## NH2 adsorbed on Rh(211) with a precoverage of 2.8 CH2CHCH2 nm⁻², slab cell with a surface area of 1.07 nm²
rev-vdW-DF2 results
remark: this method missed its lab check on clean surfaces
formation energy (against NH3(g) and H2(g)): -0.51 eV
change in adsorption energy from the clean surface (positive if weaker): 0.48 eV

## a-Ga-Zn-O (cation ratio Ga:Zn = 5:1), Zn atom (bonded to 5 O; to 4 O without the defect; 2.95 Å from the defect) at interstitial H (charge -1; as a hydroxyl; nearest metals Ga at 2.4 Å, Ga at 2.6 Å, Zn at 2.6 Å, Ga at 2.7 Å and Zn at 2.9 Å)
r2SCAN results
remark: such values missed their lab check; a learned potential made the glass; metals trap two of the electrons; includes a lasting rearrangement of the glass; the sign means little, as η is near 1
quadrupole coupling C_Q of ⁶⁷Zn: -19.5 MHz
field-gradient asymmetry η: 0.92

## single F adatom on the adsorbate-free W-terminated WC(0001) face
rev-vdW-DF2 results
remark: the same calculation in r2SCAN+rVV10 missed its lab check on barriers
hopping diffusion barrier in the easiest direction: 0.444 eV

## missing Si atom close to the SiO2/Si(111) heterointerface, distance to interface 1: 1.9 Å, within Si, site coordination: 4 Si, Fermi level: Si VBM, reference phase: Si
HSE06 results
remark: one site in one model; the carrier is trapped on other atoms nearby; not checked against measurements
formation energy (charge -2): 5.36 eV

## interstitial H in amorphous In-Sn-Zn oxide (In:Sn:Zn = 3:1:2), mean over 4 sites with 1 In + 1 Zn around the site
HSE06 results
remark: a learned potential made the glass; probably too shallow; leaves out levels buried in the valence band
filled Kohn-Sham level of H relative to the conduction band minimum (charge -1): -1.55 eV

## α-quartz SiO2(0001) with 9.7 geminal silanols per nm², one impact of a neutral 50 eV Ar atom, incident along the normal, aimed at a point 0.1 Å from the highest Si atom, on a line that passes 1.36 Å from O at the top and 1.42 Å from O 0.2 Å below the top, slab at 0 K, at the moment of the greatest force on the projectile
RPBE on r2SCAN geometries results
remark: not checked against measurements; one trajectory, not a mean
potential energy (relative to the slab at rest and the projectile far away): 23.60 eV

## breaking of the Si-N bond in a cluster model of SiCN, SiF3-NHCH3, on reaction with F⁻ in the aqueous phase, with 3 extra explicit water molecules and 1 M etchant, via an associative route other than the lowest route identified
r2SCAN-D4/SMD//B3LYP-D4 results
remark: this method missed its lab check; ωB97M-V's Si-N barriers are far below those from measured etch rates
Gibbs energy barrier at 25 °C (largest rise from the reactants or any minimum reached first): 44.6 kJ/mol

## O-doped GaP (F-43m, 3.9×10²⁰ cm⁻³, 1.56% of P sites substituted), periodic dopants in the neutral charge state, lattice vectors of the r2SCAN-relaxed undoped host, spin-orbit effects omitted
TASK on r2SCAN geometries results
remark: not checked against measurements
dopant scattering potential for electrons (rms matrix element times cell volume, between states 1.15 Å⁻¹ apart and 0.03 eV from the band edge): 38 eV Å³

## ordered Ga0.5Al0.5Sb [P-4m2, #115], strontium dopant on an aluminum site, alloy with ordered site occupancies
HSE06 results
remark: a further charge may be stable; not checked against measurements
highest stable charge: 0.00 e
lowest stable charge: -1 e

## amorphous SiO2 with one OH group per six Si atoms (Si36O75H6 model), reaction Si-O + H2S → Si-SH + H-O of one molecule with one Si-O bond, attack on Si bonded to 4 O, cleaving one typical 1.59 Å bond to O that bridges 2 Si at 172°
r2SCAN on r2SCAN+rVV10 geometries results
remark: the same calculation in r2SCAN+rVV10 missed its lab check on reaction energies; the glass is a bond-switching model; the attacked bond doesn't fully break
reaction energy (from the free gas and the empty glass, negative if favourable): 1.99 eV

## gas-phase dissociation Te(NHMe)(NEtMe)⁺ → Te(NEtMe)⁺ + NHMe
ωB97M-V//ωB97X-D3(BJ) results
remark: not checked against measurements; a ground state's spin is unsure; spin-contaminated; the ion is at best metastable
dissociation energy at 0 K: 2.29 eV

## β-Si3N4 [P63/m], vacancy of Si next to interstitial H, net spin 0 μB at charge -1 and 1 μB at charge -2, in a metastable form at charge -1
r2SCAN results
remark: a lower electronic state was found; one charge is never the lowest (negative U); such values missed their lab check
emission width at 0 K (electron capture at charge -1): 0.41 eV

## wurtzite InN [P63mc], interstitial Fe, charge +2, 4 unpaired electrons, no free-carrier scattering, 1e20 defects/cm³
r2SCAN + T-matrix and Boltzmann transport results
remark: this method missed its lab check on dopants that give free carriers; the defect's scattering is probably a little low; leaves out scattering by the defect's spin or reorientation
mean phonon-defect scattering rate from the force-constant change alone (0.5 THz): 0.011 ns⁻¹
mean phonon-defect scattering rate from the force-constant change alone (1 THz): 0.25 ns⁻¹
mean phonon-defect scattering rate from the force-constant change alone (1.5 THz): 1.9 ns⁻¹
mean phonon-defect scattering rate from the force-constant change alone (2 THz): 12 ns⁻¹
mean phonon-defect scattering rate from the force-constant change alone (3 THz): 81 ns⁻¹
mean phonon-defect scattering rate from the force-constant change alone (4 THz): 81 ns⁻¹

## vacuum-separated Hf0.5Zr0.5O2 (001) slab containing 6 cation planes and constructed from the tetragonal structure (space group P42/nmc), Miller indices referred to a 3.6 × 3.6 × 5.2 Å cell, alternating Hf and Zr planes, under -1.5% biaxial strain, clean surfaces
r2SCAN+rVV10 results
remark: not checked against measurements; it may have no barrier to the lower form; only metastable
surface energy (mean of both faces, relative to the equally strained crystal): 1.68 J/m²
energy relative to the bulk monoclinic (P21/c) phase without strain: 557.5 meV per cation
energy above the lowest structure found for this film: 11 meV per cation
magnitude of the difference between its faces' vacuum levels: 0.00 eV

## β-ZrF4(100) with one added ZrF4 unit, ligand transfer F* + AlCl3 → Cl* + AlFCl2, which hands Cl to the added Zr atom (originally bonded to 6 F), 1.54 nm² slab cell
RPBE//r2SCAN+rVV10 results
remark: r2SCAN+rVV10 missed its lab check on barriers; a lower path may exist
activation barrier (from the adsorbed state): 0.94 eV
transition-state energy (relative to the separated reactants): 0.76 eV
reverse barrier (from the adsorbed products): 0.22 eV
overall barrier (largest rise from any state to a later one, desorption included): 0.94 eV

## a-In-Ga-O (cation ratio In:Ga = 1:1), In atom (neighbours O at 2.09, 2.14, 2.19, 2.26, 2.34 and 2.52 Å; nearest metal In at 3.13 Å; 2.22 Å from the defect) at an O vacancy (charge +2; the missing O was bonded to 4 In; nearest metals In at 2.1 Å, In at 2.2 Å, In at 2.2 Å, In at 2.2 Å and Ga at 3.4 Å)
LAK on r2SCAN geometries results
remark: such values missed their lab check, which had only other elements; a learned potential made the glass
quadrupole coupling C_Q of ¹¹⁵In: 229 MHz
field-gradient asymmetry η: 0.71

## a-In-Ga-O (cation ratio In:Ga = 1:5), O atom (bonded to 2 In and 1 Ga at 1.80 to 2.19 Å), defect-free quenched configuration #8
LAK on r2SCAN geometries results
remark: such values missed their lab check; a learned potential made the glass
quadrupole coupling C_Q of ¹⁷O: 3.93 MHz

## a-In-Zn-O (cation ratio In:Zn = 1:2), Zn atom (bonded to 4 O; 3.80 Å from the defect) (the lower in shift of 2 such) at an O vacancy holding one H (charge +1; as H on metal; the missing O was bonded to 2 In and 2 Zn; nearest metals Zn at 1.9 Å, In at 2.0 Å, Zn at 2.3 Å, In at 2.4 Å and Zn at 3.3 Å)
r2SCAN results
remark: not checked against measurements; a learned potential made the glass; without the cell's charged background, about 0.2 eV higher per unit of positive charge; with the core hole its sign may differ
initial-state Zn 1s binding-energy shift (relative to its element's mean in the defect-free film): -0.07 eV
initial-state Zn 1s binding-energy shift (relative to the same atom without the defect): 0.02 eV

## reaction HMe-amd* → Me-amd* + H* on Co(0001), HMe-amd: N,N'-dimethylacetamidine, Me-amd: N,N'-dimethylacetamidinate
RPBE//rev-vdW-DF2 results
remark: the reactant is unbound in this method, so this means little
activation barrier from the adsorbed reactant: 0.27 eV

## ZnInGaO4 [R3m], Ce on Zn's site, ordered model, charge +2, no free-carrier scattering, 1e20 defects/cm³, averaged over directions
HSE06 (partly with r2SCAN force constants) + T-matrix and Boltzmann transport results
remark: the same calculation in r2SCAN missed its lab check on dopants that give free carriers; the defect's scattering is probably a little low; the real, disordered material conducts heat much less well; probably a little high, from the phonon mesh
reduction of the lattice thermal conductivity at 300 K: 39 %
added thermal resistivity at 300 K: 26 m K/kW

## single Ca atom on freestanding 1T-HfS2 monolayer with one S vacancy in the top S layer, adatom binding site reached from the lower side
r2SCAN+rVV10 results
Bader charge of Ca: 1.52 e
Hirshfeld moment of Ca: 0.04 μB
net spin moment: 2 μB
shortest Ca-S distance: 2.60 Å

## defect complex of an oxygen vacancy and an added sulfur atom near the a-HfO2/a-SiO2 heterointerface, 1.2 Å into the a-HfO2 from interface 1
HISS results
remark: one site in one model; a nearby site is lower; a lower state of another sort isn't counted; a lower structure may be missing; includes a wider rearrangement of the stack; not checked against measurements
passivation reaction energy (negative if exothermic) exchanging atoms with orthorhombic S8 (Fermi level at mid-gap of amorphous HfO2): -0.92 eV
passivation reaction energy (negative if exothermic) from H2S, releasing H2 (Fermi level at mid-gap of amorphous HfO2): -0.42 eV

## silyl-transfer reaction HfI4 + SiHCl3 → Hf(SiCl3)I3 + HI in the gas phase
r2SCAN-D4//ωB97X-D3(BJ) results
remark: not checked against measurements; an atom bridges the metal and another atom in the product
reaction enthalpy at 298 K: 178.4 kJ/mol

## GaAlAs2 (P-4m2) with Si on 6.25% of the Al sites (6.8×10²⁰ cm⁻³), ordered alloy, periodic array of neutral dopants, at the undoped r2SCAN lattice, no spin-orbit coupling
HSE06 on r2SCAN geometries results
remark: this method missed its lab check
calculated change in the band gap on doping (between the host-like band edges): -0.031 eV

## reaction Ni(tmeda)Cl2* → Ni(tmeda)Cl* + Cl* on Al-terminated NiAl(100), tmeda: tetramethylethylenediamine
rev-vdW-DF2 results
remark: this method missed its lab check; it probably has a faster way to split
activation barrier from the adsorbed reactant: 0.10 eV
energy of the transition state relative to the gas-phase reactant: -5.11 eV

## HfO2(-111) (monoclinic, hydroxylated, terminal OH 2.3/nm², bridging OH 2.3/nm²), band of the Hf-O stretch of O bonded to Hf and Si (mixed with the antisymmetric Hf-O stretch of O bonded to three Hf and Si; one mode per cell) at the reacting site after the step O-H* + SiCl4 → O-SiCl3* + HCl, 1.3 nm² per periodic cell
PBEsol results
remark: the product may have lower forms
mean length of the stretching bonds: 2.063 Å

## Al3Ru2 [I4/mmm, #139], osmium dopant on a ruthenium site
r2SCAN results
Bader charge of Os: -3.66 e
magnetic moment of Os: 0 μB
relaxation volume: 0.4 Å³
shortest Os-Al distance: 2.52 Å
shortest Os-Ru distance: 3.04 Å

## amorphous Ga-Zn oxide (Ga:Zn = 2:1), O atom (bonded to 2 Ga and 1 Zn; 3.26 Å from the defect) at an O vacancy (charge +2; the missing O was bonded to 2 Ga and 1 Zn; nearest metals Ga at 1.9 Å, Ga at 2.0 Å, Zn at 2.0 Å, Zn at 3.2 Å and Ga at 3.3 Å)
LAK on r2SCAN geometries results
remark: such values missed their lab check; a learned potential made the glass; includes a lasting rearrangement of the glass
quadrupole coupling C_Q of ¹⁷O: 4.46 MHz

## LiNbO3-type lithium tantalate, silver dopant on a tantalum site
HSE06 results
remark: less sure for a partly filled d or f shell; the host's gap is unsure
transition level above valence band (-2/-3): 2.52 eV
transition level below conduction band (-2/-3): 2.91 eV
transition level above valence band (-3/-4): 3.27 eV
transition level below conduction band (-3/-4): 2.16 eV

## P penetration into C49-TiSi2 through its Si-terminated (021) surface, axes a < c < b, 1.2 P atoms/nm², from its most stable site up to 2.37 Å deep to that 2.37 to 4.73 Å deep
r2SCAN+rVV10 on rescaled rev-vdW-DF2 geometries results
remark: not checked against measurements; the real surface would probably be partly covered by its own adatoms; a host atom moved far off its site; metastable, as a structure with a displaced host atom lies over 1 eV lower; the saddle leads to a state with a displaced host atom; not the effective barrier, as the route passes a lower minimum that would trap the atom
energy of the saddle point relative to the starting site (without zero-point energy): 2.08 eV

## hydroxylated wurtzite ZnO(0001) with a bridging OH density of 5.6 × 10¹⁴ cm⁻², B atom (bonded to 3 F, and to O of the surface) of intact adsorbed BF3, θ = 0.92 nm⁻²
HSE06 ΔSCF on r2SCAN+rVV10 geometries results
remark: not checked against measurements; the slab has an unscreened polarization field; a bond of the surface opens
core-level B 1s binding-energy shift (relative to B bonded to 3 F in gaseous BF3): -5.74 eV

## NbBr5 adsorbed on a silicon-terminated NbSi2(10-12) slab precovered with 6.5 bromine atoms per nm², slab cell with a surface area of 1.53 nm²
optB88-vdW//rev-vdW-DF2 results
remark: the same calculation in rev-vdW-DF2 missed its lab check on clean surfaces; the surface itself rearranges; an adsorbed state may be short-lived; it may split as it lands; it binds differently on the clean surface
change in adsorption energy from the clean surface (positive if weaker): 1.97 eV